FeSbO2F2 (C2/c, No. 15), (11-1)-oriented surface, top layer F, then Sb, from the bulk band edges; HSE06 hybrid DFT; electron affinity (EA): 4.38 eV
TaInZn2N4 (Pmn21, No. 31), (110)-oriented surface, top layer In, then N, from the bulk band edges; HSE06 hybrid DFT; electron affinity (EA): 2.88 eV
chalcopyrite ZnSiP2 (I-42d), (001) surface, ending in half a plane of P over ZnSi, from the bulk band edges; HSE06 hybrid DFT; electron affinity (EA): 4.21 eV
VMg3O4 (P2/c, No. 13), (10-1)-oriented surface, top layer VMg3O4, then VMg3O4, from the bulk band edges; r2SCAN+U; electron affinity (EA): -0.18 eV
ordered Mg0.75Hg0.25S (Pmn21, No. 31), (110)-oriented surface, top layer HgS, then MgS, from the bulk band edges; r2SCAN meta-GGA; electron affinity (EA): 3.95 eV
calcite CaCO3 (R-3c, No. 167), (0001)-oriented surface, top layer a half layer of Ca, then CO3, from the bulk band edges; r2SCAN meta-GGA; electron affinity (EA): -0.01 eV
Ba3P4O13 (P-1, No. 2), (2-10)-oriented surface, top layer O, then O (out of 3 O), 2 O (out of 3 O) and 3 O, from the bulk band edges; HSE06 hybrid DFT; electron affinity (EA): 1.72 eV
Ag2SiS3 (Cmc21, No. 36), (100)-oriented surface, top layer AgS, then SiS, from the bulk band edges; r2SCAN meta-GGA; electron affinity (EA): 4.11 eV
clinopyroxene MnCaSi2O6, (11-1)-oriented surface, top layer CaO, then Si, from the bulk band edges; r2SCAN+U; electron affinity (EA): 1.02 eV
CaAlSiO4F (C2/c), (110) surface, ending in Ca over O, from the bulk band edges; r2SCAN meta-GGA; electron affinity (EA): -1.56 eV
Ni2SrF6 (P-31m, No. 162), (10-10)-oriented surface, top layer Ni, then 2 F, from the bulk band edges; r2SCAN+U; electron affinity (EA): 2.48 eV
CuCaBaF6 (Imma, No. 74), (010)-oriented surface, top layer a half layer of F, then Cu, from the bulk band edges; r2SCAN meta-GGA; electron affinity (EA): 4.68 eV
NdCsO2 (P63/mmc, No. 194), (11-20)-oriented surface, top layer NdCsO2, then NdCsO2, from the bulk band edges; r2SCAN meta-GGA (remark: 4f levels left out); electron affinity (EA): -0.28 eV
SnGa4Sb2Se (I-42m, No. 121), (101)-oriented surface, top layer a half layer of Sn, then Ga, from the bulk band edges; r2SCAN+rVV10; electron affinity (EA): 4.20 eV
Na3SbO3 (I-43m, No. 217), (110)-oriented surface, top layer 2 Na, then 2 O, from the bulk band edges; HSE06 hybrid DFT; electron affinity (EA): 0.38 eV
Mn3NiCu2O8 (R-3m, No. 166), (01-12)-oriented surface, top layer 2 O, then NiMn, from the bulk band edges; r2SCAN meta-GGA; electron affinity (EA): 5.00 eV
CrAgP2S6 (P2/c, No. 13), (100)-oriented surface, top layer S, then 2 S, from the bulk band edges; HSE06 hybrid DFT; electron affinity (EA): 4.34 eV
ZnMgSi2As4 (I-4, No. 82), (110)-oriented surface, top layer MgSiAs2, then As, from the bulk band edges; r2SCAN meta-GGA; electron affinity (EA): 3.60 eV
CrFeMgO4 (Imma, No. 74), (110)-oriented surface, top layer a half layer of Mg, then 2 O, from the bulk band edges; HSE06 hybrid DFT; electron affinity (EA): 3.02 eV
GeV2O4F2 (Pnma), (010) surface, ending in F over VO, from the bulk band edges; r2SCAN+U; electron affinity (EA): 5.54 eV
AlIn3Cu4Se8 (P1, No. 1), (001)-oriented surface, top layer Cu, then Se, from the bulk band edges; r2SCAN meta-GGA; electron affinity (EA): 4.77 eV
cubic antiperovskite Ca3GeO (Pm-3m), (110) surface, ending in half a plane of Ca over CaGeO, from the bulk band edges; HSE06 hybrid DFT (remark: The ionisation energy lies outside the usual range, so it may be wrong); electron affinity (EA): 1.18 eV
rhombohedral BaTiO3 (R3m), (10-10) surface, ending in half a plane of O over BaTiO, from the bulk band edges; HSE06 hybrid DFT; electron affinity (EA): 3.05 eV [experimental value: BaTiO3 (phase not stated): electron affinity 3.82 eV (conduction band minimum relative to vacuum)]
Ba3BiRuIrO9 (Cc), (110) surface, ending in half a plane of Ba2Bi2 over O, 2 O and 2 O, from the bulk band edges; r2SCAN meta-GGA; electron affinity (EA): 2.57 eV
GaIn2As3 (I-4m2, No. 119), (116)-oriented surface, top layer GaIn2As3, then GaIn2As3, from the bulk band edges; r2SCAN+rVV10; electron affinity (EA): 4.79 eV
orthoferrite FeTmO3, (001)-oriented surface, top layer 2 O, then O, from the bulk band edges; HSE06 hybrid DFT (remark: 4f levels left out); electron affinity (EA): 2.97 eV
AlCuTeS (I212121, No. 24), (011)-oriented surface, top layer S, then Al, from the bulk band edges; HSE06 hybrid DFT; electron affinity (EA): 4.29 eV
MnNiSe2 (P-3m1, No. 164), (10-12)-oriented surface, top layer Se, then NiMn, from the bulk band edges; HSE06 hybrid DFT; electron affinity (EA): 3.89 eV
BeS (P42/mnm, No. 136), (001)-oriented surface, top layer BeS, then BeS, from the bulk band edges; r2SCAN meta-GGA; electron affinity (EA): 2.79 eV
Ag3AsS4 (Pmn21), (010) surface, ending in 2 S over 2 Ag, from the bulk band edges; r2SCAN meta-GGA; electron affinity (EA): 4.96 eV
AgBiZrS4 (Imma), (110) surface, ending in half a plane of Ag over S, from the bulk band edges; r2SCAN meta-GGA; electron affinity (EA): 4.51 eV
Sr3P4 (Fdd2, No. 43), (130)-oriented surface, top layer P, then 3 P, from the bulk band edges; r2SCAN+rVV10; electron affinity (EA): 2.80 eV